First-principles data

Q: What does r²SCAN+rVV10//rev-vdW-DF2 give for the reaction Sc(Me-amd)3(g) + SiH4(g) → ScSi(s) + 3 C2H4(g) + 6 HCN(g) + 13/2 H2(g) (Me-amd: N,N'-dimethylacetamidinate) (remark: this method missed its lab check, putting depositions too far uphill)?
A: The reaction energy (electronic) is 15.82 eV, the free energy of reaction, ΔG<sub>r</sub>, at 200 °C and a partial pressure of 1 bar for each gas is 5.03 eV, the free energy of reaction, ΔG<sub>r</sub>, at 300 °C and a partial pressure of 1 bar for each gas is 3.13 eV and the free energy of reaction, ΔG<sub>r</sub>, at 400 °C and a partial pressure of 1 bar for each gas is 1.23 eV.

Task: estimate the optB88-vdW//rev-vdW-DF2 result for TiCp2 adsorbed on Si-terminated C49-TiSi2(021) (axes a < c < b) (remark: the same calculation in rev-vdW-DF2 missed its lab check; the surface itself rearranges).
Answer: formation energy with Ti(s), CH<sub>4</sub>(g) and H<sub>2</sub>(g) as reference states 8.63 eV

Q: What does r2SCAN give for a Ga atom (bonded to 4 O; 3.50 Å from the defect) at interstitial H (charge -1; as H on metal; nearest metals Ga at 1.5 Å, In at 2.7 Å, Ga at 2.8 Å, Ga at 3.5 Å and Ga at 3.6 Å) in amorphous indium-gallium oxide (1:2 In:Ga) (remark: not checked against measurements; a learned potential made the glass; usually not the lowest form at this charge; includes a lasting rearrangement of the glass; without the cell's charged background, about 0.2 eV higher per unit of positive charge; with the core hole its sign may differ)?
A: The initial-state Ga 1s core-level binding energy shift relative to the Ga average in the defect-free film is -0.06 eV and the ΔE<sub>B</sub>(Ga 1s, initial state) with respect to the same site in the defect-free cell is 0.14 eV.

Task: estimate the rev-vdW-DF2 result for Si<sub>2</sub>H<sub>6</sub> on Si-terminated Mo<sub>3</sub>Si(110) with 3.7 preadsorbed N(CH<sub>3</sub>)<sub>2</sub> per nm² (1.35 nm² of surface per periodic cell) (remark: the layer rearranges into a higher form than its reference, and a lower one may exist; an adsorbate has partly split; an adsorbed state may be short-lived; the search may have missed a lower arrangement of the layer).
Answer: net Bader charge of the adsorbate -0.58 e, Δφ on adsorption 0.50 eV and top harmonic vibrational frequency of the adsorbed species 2090 cm⁻¹

Q: What does r2SCAN give for Br at the Cu(111)/TiN(111) coincidence interface with N-terminated TiN (0.66 nm² of interface per solute atom, surface cell ratio 4:3, relative rotation 30°, residual TiN strain -2.4% / -2.4%) (remark: not checked against measurements; an idealized interface, with no sites tried inside the TiN)?
A: The surface segregation energy, substitutional solute in bulk Cu to the Cu fracture surface, negative if bound is -4.23 eV.

Task: estimate the PBEsol ΔSCF on r²SCAN+rVV10 geometries result for a Cl atom (bonded to 3 W of the surface; one of 4 alike) of reacted SnCl4 (split into Sn (on W) and 4 × Cl (on W)) on adsorbate-free W(110) (adsorbate coverage of 0.88 per nm²) (remark: its lab check passed, but had no case like this; other products may be lower).
Answer: binding energy of the Cl 2p3/2 photoemission line (zero at the Fermi level, calibrated using one measured line) 199.64 eV

Q: What does RPBE//r²SCAN+rVV10 give for the reaction Al* + 3 F* + 2 NMe3(g) → Al vacancy + AlF3(NMe3)2(g) at a top Al atom (originally bonded to 6 F) on six-coordinate site of α-AlF<sub>3</sub>(01-12) (simulation cell with a 1.92 nm² cross-section parallel to the surface) (remark: not checked against measurements)?
A: The overall reaction energy, normalised to the number of atoms removed is 1.43 eV.

Task: estimate the r2SCAN result for an In atom (bonded to 5 O; 3.74 Å from the defect) at an O vacancy holding two H (charge +2; as one H on metal and a hydroxyl; the missing O was bonded to 3 In and 1 Zn; nearest metals In at 2.1 Å, In at 2.2 Å, Zn at 2.7 Å, In at 2.7 Å and Zn at 2.9 Å) in non-crystalline In–Ga–Zn oxide with [In]:[Ga]:[Zn] = 3:1:1 (remark: not checked against measurements; a learned potential made the glass; without the cell's charged background, about 0.2 eV higher per unit of positive charge; with the core hole its sign may differ).
Answer: initial-state In 1s core-level binding energy shift relative to the In average in the defect-free film 0.19 eV and ΔE<sub>B</sub>(In 1s, initial state) with respect to the same site in the defect-free cell 0.18 eV

Task: estimate the HSE06 result for a Ga vacancy near the interface of pseudomorphic Al0.5Ga0.5N on GaN(0001) (6.2 Å into the GaN from interface 1, the Ga face, (0001), of GaN against Al0.5Ga0.5N, at a site bonded to 4 N) (remark: one site in one model; this method missed its lab check).
Answer: (0/-1) charge transition level above the VBM of GaN 1.38 eV, depth of the (0/-1) level below the GaN conduction band minimum 1.83 eV, (0/-1) charge transition level above the VBM of Al<sub>0.5</sub>Ga<sub>0.5</sub>N 1.86 eV, depth of the (0/-1) level below the Al<sub>0.5</sub>Ga<sub>0.5</sub>N conduction band minimum 2.29 eV, (-1/-2) charge transition level above the VBM of GaN 1.82 eV and depth of the (-1/-2) level below the GaN conduction band minimum 1.39 eV

Q: What does r2SCAN give for Ga-substituted Zn<sub>0.67</sub>Mg<sub>0.33</sub>O in the rocksalt structure (cation-site occupancy: 4.17% Ga, 2.08% compensating vacancies) (no applied stress, one SQS realization with cell contents Zn<sub>29</sub>Mg<sub>16</sub>Ga<sub>2</sub>O<sub>48</sub>) (remark: not checked against measurements)?
A: The a is 4.242 angstrom.

Task: estimate the r²SCAN+rVV10 result for an antiparallel-oriented AlSe-on-PtSe<sub>2</sub> heterobilayer (GaSe-type AlSe), AbC-AccA (stacking order: bottom → top, anions: uppercase, in-plane lattices: strained to match) (remark: not checked against measurements).
Answer: vacuum-aligned VBM (upper-side vacuum as zero, at 0.24 of the Γ-to-K path) -5.579 eV, layer 1 contribution to the VBM (layers counted from the bottom) 67 %, layer 2 contribution to the VBM (layers counted from the bottom) 33 %, CBM energy vs. the upper vacuum level (at 0.48 of Γ→M) -4.159 eV, layer-projected weight of the conduction band minimum (CBM) on layer 1 from the bottom 96 % and layer-projected weight of the conduction band minimum (CBM) on layer 2 from the bottom 4 %

Task: estimate the r2SCAN result for an In atom (bonded to 6 O; 3.27 Å from the defect) at interstitial H (charge -1; as H on metal; nearest metals Zn at 1.6 Å, Zn at 1.8 Å, Ga at 2.5 Å, Zn at 3.1 Å and In at 3.2 Å) in non-crystalline In–Ga–Zn oxide with [In]:[Ga]:[Zn] = 1:3:6 (remark: such values missed their lab check, which had only other elements; a learned potential made the glass; usually not the lowest form at this charge).
Answer: ¹¹⁵In quadrupole coupling C_Q (eQV_zz/h) -114 MHz and electric-field-gradient (EFG) asymmetry η 0.43

Task: estimate the HSE06 result for Zr on Ga's site in zinc-blende GaP [F-43m] (in its lowest form at each charge) (remark: not checked against measurements).
Answer: relaxation volume of the defect with charge -1, electron chemical potential at the VBM 12.3 Å^3, relaxation volume (charge state -1, electron reservoir at the CBM) 15.5 Å^3, dΔE_f/dε for (001) in-plane biaxial strain (positive in tension), q = -1, ε<sub>F</sub> = 0 at the VBM -77 meV/% and strain derivative of the defect formation energy under uniaxial tension along [110], charge state -1, Fermi level at the VBM -38 meV/%

Task: estimate the ωB97M-V/C-PCM//B3LYP-D4 result for the aqueous cleavage of the Si-Si bond of SiH(OSiH3)(SiH3)-SiH3 (a cluster model of silicon's native oxide) by F⁻ with NH4⁺ (+3 explicit H2O, [preassociated etchant] = 1 M, direct path, no adduct, not the lowest found) (remark: this method missed its lab check).
Answer: maximum Gibbs energy rise from the reactants or any minimum to a later transition state at 25 °C 76.3 kJ mol⁻¹

Task: estimate the r2SCAN result for an ordered alloy with W substituting for 1 of 16 Ru atoms in Ru [P6<sub>3</sub>/mmc] (charge-neutral Ru<sub>15</sub>W cell with P-6m2 symmetry, under [0001] uniaxial tensile stress, remaining stresses zero).
Answer: transverse strain ε<sub>⊥</sub> orthogonal to [2-1-10] and the load under an applied tensile strain of 11.9% -2.1 %, transverse strain ε<sub>⊥</sub> orthogonal to [2-1-10] and the load under an applied tensile strain of 12.5% -2.2 %, transverse strain ε<sub>⊥</sub> orthogonal to [2-1-10] and the load under an applied tensile strain of 12.8% -2.3 %, transverse strain ε<sub>⊥</sub> orthogonal to [2-1-10] and the load under an applied tensile strain of 13.1% -2.4 %, transverse strain ε<sub>⊥</sub> orthogonal to [2-1-10] and the load under an applied tensile strain of 13.4% -2.4 % and transverse strain ε<sub>⊥</sub> orthogonal to [2-1-10] and the load under an applied tensile strain of 13.8% -2.5 %

Q: What does RPBE//r²SCAN+rVV10 give for the reaction O-Zr(NMe2)3* + H2O → O-Zr(NMe2)2(OH)* + HNMe2 (co-reactant's ligand exchange; following O-H* + Zr(NMe2)4 → O-Zr(NMe2)3* + HNMe2; the grafted Zr is bonded to two O and one OH of the surface) on hydroxylated monoclinic ZrO<sub>2</sub> (001) with a bridging OH density of 7.5 nm⁻² (calculated in a cell of 1.07 square nanometers) (remark: r2SCAN+rVV10 missed its lab check on barriers; a higher saddle may lie on the way; a lower path may exist; the barrier may be largely the molecule's release from another site)?
A: The intrinsic activation energy (adsorbed state to transition state) is 0.97 eV, the relative energy of the TS (separated reactants = 0) is 0.85 eV and the reverse activation energy relative to the adsorbed products is 1.02 eV.

Q: What does PBE0-D3(BJ)/SMD//B3LYP-D4 give for the aqueous cleavage of the Si-As bond of SiF3-AsH2 (a cluster model of arsenic-doped silicon) by F⁻ (3 further explicit waters, etchant at 1 mol/L, associative path) (remark: this method missed its lab check; no saddle was found, so a constrained structure stands in for it)?
A: The activation free energy from the separated reactants to the first transition state (Si–F bond formation) at 25 °C is 33.6 kJ mol⁻¹.

Task: estimate the r²SCAN+rVV10 result for a 1T-PtSe<sub>2</sub>-monolayer-supported Bi3 cluster (energetically preferred flat adsorption geometry).
Answer: shortest intracluster Bi–Bi distance 2.89 angstrom, d<sub>min</sub> to surface Se 2.91 angstrom, Q<sub>Bader</sub> of the cluster 0.50 e, cluster net spin magnetic moment from Hirshfeld analysis 0.2 Bohr magnetons and cluster–substrate binding energy excluding the relaxation of the detached cluster (positive = bound) 1.05 eV

Task: estimate the r2SCAN result for a Ga atom (neighbours O at 1.83, 1.83 and 1.88 Å; H at 1.62 and 2.17 Å; nearest metal Ga at 3.05 Å; 1.62 Å from the defect) at an O vacancy holding two H (charge 0; as two H on metals; the missing O was bonded to 3 Ga; nearest metals Ga at 1.7 Å, Ga at 1.9 Å, Ga at 2.3 Å, Ga at 3.3 Å and Ga at 3.4 Å) in amorphous gallium-zinc oxide (5:1 Ga:Zn) (remark: such values missed their lab check; a learned potential made the glass).
Answer: NQCC C_Q for Ga-71 18.8 MHz and electric-field-gradient (EFG) asymmetry η 0.48

Task: estimate the r2SCAN result for an ordered alloy with Cr substituting for 1 of 16 Cu atoms in Cu [Fm-3m] (neutral Cu<sub>15</sub>Cr cell of space group Im-3m, uniaxial tension along [110], other stress components relaxed).
Answer: lateral strain in the [001] direction at 8.8% elongation -8.7 % and lateral strain in the [001] direction at 10% elongation -10.5 %

Q: What does B3LYP-D4/C-PCM give for the aqueous oxidation of the Ge-Si bond of Ge(OH)2-Si on an edge of a ten-atom cage cut from silicon and capped with H, as on a (100) face, with Si elsewhere (a cluster model of SiGe) by HO2⁻ (reactants plus 3 explicit H2O, etchant conc. 1 M, multistep oxidative route) (remark: this method missed its lab check; ωB97M-V's barriers for Ge and SiGe are far above those from measured etch rates)?
A: The free-energy increase ΔG at 25 °C between the two states identified by ωB97M-V as setting the barrier is 14.5 kJ mol⁻¹.

Q: What does r²SCAN with HSE06 band edges give for Nb on Y's site in rhombohedral YOF [R-3m]?
A: The zero-phonon line (ZPL) for hole capture at q = +1 is 3.83 eV, the reorganization energy for hole capture by the q = +1 defect is 1.29 eV, the average phonon energy for hole capture in charge state +1 is 70 meV, the Huang–Rhys factor S (lower bound, hole capture, q = +1) is 18.4, the classical hole capture barrier from the configuration coordinate diagram (initial charge +1) is 1.25 eV and the luminescence band width at room temperature for capture of a hole by the defect with charge +1 is 0.76 eV.

Task: estimate the HSE06 (partly with r²SCAN force constants) + T-matrix and Boltzmann transport result for Ti on Al's site in wurtzite AlN [P63mc] (charge -1, 2 unpaired electrons, no free-carrier scattering, averaged over directions) (remark: the same calculation in r2SCAN missed its lab check on dopants that give free carriers; the defect's scattering is probably a little low; leaves out scattering by the defect's spin or reorientation).
Answer: critical defect density n<sub>c</sub> for a 10% loss of lattice thermal conductivity (LTC) at room temperature 4.3e+18 cm^-3 and critical defect density n<sub>c</sub> for a 50% loss of lattice thermal conductivity (LTC) at room temperature 7.4e+19 cm^-3

Q: What does detailed balance with unit sticking on rev-vdW-DF2 give for adsorbed HN(CH<sub>3</sub>)<sub>2</sub> on θ-CuAl<sub>2</sub>(101) with mixed Al/Cu termination (remark: this method missed its lab check on binding energies)?
A: The log10(k<sub>d</sub>/s⁻¹) for desorption at 200 °C is 5.5, the log10(k<sub>d</sub>/s⁻¹) for desorption at 300 °C is 7.3 and the log10(k<sub>d</sub>/s⁻¹) for desorption at 400 °C is 8.6.

Q: What does ωB97M-V/SMD//B3LYP-D4 give for attack by H<sub>2</sub>PO<sub>4</sub>⁻(aq) on the SiON model cluster Si(OSiH<sub>3</sub>)(NH<sub>2</sub>)<sub>2</sub>-NHSiH<sub>3</sub> with rupture of the Si–N bond (associative attack at 1 molar etchant, with 3 more water molecules included explicitly) (remark: this method missed its lab check; ωB97M-V's Si-N barriers are far below those from measured etch rates)?
A: The maximum Gibbs energy rise from the reactants or any minimum to a later transition state at 25 °C is 33.0 kJ mol⁻¹, the log10 of the pseudo-first-order Eyring rate constant per bond in s⁻¹ at 25 °C and 1 mol/L etchant is 7.0 and the log_10 of the second-order transition-state theory rate constant per bond in M⁻¹ s⁻¹ (25 °C, dilute limit) is 7.0.

Task: estimate the HSE06 result for the complex formed by a C atom occupying an O lattice site and an O vacancy (CO–VO) in alpha-quartz SiO<sub>2</sub> (spin magnetic moments of 1 and 0 μB in charge states +3 and +2, respectively, metastable in charge state +2) (remark: one charge is never the lowest (negative U); the pair isn't bound at some charges; an unsure charge correction).
Answer: (3+/2+) defect level above the top of the valence band 2.34 eV and (3+/2+) defect level below the bottom of the conduction band 5.48 eV

Q: What does r²SCAN with HSE06 band edges give for a Zr atom occupying a La lattice site (ZrLa) in rhombohedral LaAlO<sub>3</sub> (growth conditions chosen to minimise the dopant's formation energy, chemical potentials of -0.87 eV (Zr) and -2 eV (La) referenced to the elements) (remark: not checked against measurements)?
A: The formation energy at the VBM for charge state +1 is -2.10 eV, the formation energy at the VBM for charge state 0 is 2.35 eV, the formation energy at the VBM for charge state -1 is 7.64 eV and the E<sub>form</sub> (E<sub>F</sub> at midgap) is 0.56 eV.

Q: What does r2SCAN give for C trapped at a vacancy of Ru in Ru2Al3 [I4/mmm] (C next to 4 Ru and 1 Al, one Al atom moved from its own site to a site of Ru) (remark: rough, from a coarse k-mesh)?
A: The V<sub>rel</sub> is 1.1 Å^3.

Task: estimate the B3LYP-D4/C-PCM result for the first intermediate in the aqueous cleavage of the Si-N bond of Si(NH2)2(OH)-N(SiH3)2 (a cluster model of silicon nitride) by two HF (3 further explicit waters, etchant at 1 mol/L, its parts already together, associative path; at this point: adduct).
Answer: length of the Si–N bond to the leaving group 1.762 angstrom, interatomic distance between Si and F in the new bond 1.713 angstrom and angle between the newly bound group and the leaving group at the reaction center 96 degrees

Q: What does r²SCAN+rVV10 give for one Ar atom on free-standing monolayer 1H-MoSe2 with O in place of one Se of the upper face (in its physisorption well on the way out below)?
A: The guest height above the sheet's central plane is -4.94 angstrom, the in-plane radial distance r from the defect center is 2.27 angstrom, the atoms-in-molecules (Bader) charge of the argon atom is -0.01 e, the nearest-neighbor distance from guest Ar to sheet Se is 3.83 angstrom, the maximum atomic displacement in the sheet is 0.00 angstrom and the total magnetic moment is 0.00 Bohr magnetons.

Task: estimate the HSE06 on r²SCAN geometries result for a single Rh interstitial in densified amorphous SiO<sub>2</sub> (charge state +3, E<sub>F</sub> at midgap, averaged over the lowest-energy site of each cell) (remark: not checked against measurements; the glass is a bond-switching model).
Answer: insertion energy relative to an isolated Rh atom 4.06 eV

Q: What does HSE06 on r²SCAN geometries give for a Ga atom (bonded to 4 O; 3.57 Å from the defect) at interstitial H (charge -1; as a hydroxyl; nearest metals Zn at 2.4 Å, In at 2.7 Å, In at 2.8 Å, In at 2.8 Å and Ga at 3.4 Å) in non-crystalline In–Ga–Zn oxide with [In]:[Ga]:[Zn] = 4:2:3 (remark: such values missed their lab check; a learned potential made the glass; it may ionize in a larger cell; metals trap two of the electrons, and in HSE06 such forms are almost never as stable as charge +1; includes a lasting rearrangement of the glass)?
A: The NQCC C_Q for Ga-71 is 10.7 MHz.